DFT results

BaZrWN4 in P21/m
functional: HSE06
calculated band gap E$_g$: 2.84 eV

Ac2AlVO6 in C2/m
functional: r²SCAN+U
Bader volume averaged over Al sites: 3.1 Å^3
Bader volume averaged over Ac sites: 19.4 Å^3
Bader volume averaged over V sites: 7.5 Å^3
Bader volume averaged over O sites: 11.9 Å^3

Co$_2$Zr$_4$AsP in Pm
functional: r²SCAN
V/N: 17.2 Å³/atom

Mn$_2$VHf in Fm$\bar{3}$m
functional: r²SCAN
E$_f$: -0.04 eV/atom

niobium digermanide in I4/mmm
functional: r²SCAN
resistivity–mean free path product along the worst axis: 17.5 ×10⁻¹⁶ Ω m²

PtTi$_6$C$_4$ in Cmcm
functional: r²SCAN
E$_f$: -0.97 eV/atom

RaZn2O3 in I4/mmm
functional: r²SCAN shifted to the HSE06 gap
refractive index extrapolated to infinite wavelength: 2.03
electronic dielectric constant: 4.12
optical constant n at 589 nm: 2.08
long-wavelength birefringence: 0.011
optical birefringence at 589 nm: 0.015
Abbe value: 27

Na3Tl(PO4)2 in C2/m
functional: r²SCAN+SOC
spin splitting of the valence band: 0.00 meV
valence-band spin-splitting constant: 0.00 eV Å
spin splitting Δ$_{CB}$: 0.00 meV
conduction band spin splitting parameter α$_c$: 0.00 eV Å

GaZn$_3$Mn$_2$ in C2/m
functional: r²SCAN
smallest zinc–zinc separation d$_{min}$: 2.42 Å
shortest Zn–Ga distance: 2.47 Å
smallest manganese–manganese separation d$_{min}$: 2.76 Å

BiDyK$_2$Se$_4$ in P2/m
functional: r²SCAN+rVV10 shifted to the HSE06 gap
refractive index extrapolated to infinite wavelength: 2.60
electronic dielectric constant: 6.78
optical constant n at 589 nm: 2.88
long-wavelength birefringence: 0.229
optical birefringence at 589 nm: 0.359
threshold energy for direct absorption of 1 per micrometer: 2.75 eV

Ti(IO3)2F2 in P21
functional: r²SCAN+rVV10
V/N: 13.9 Å³/atom

YScPTe in R3m
functional: r²SCAN
resistivity–mean free path product along the worst axis: 76.1 ×10⁻¹⁶ Ω m²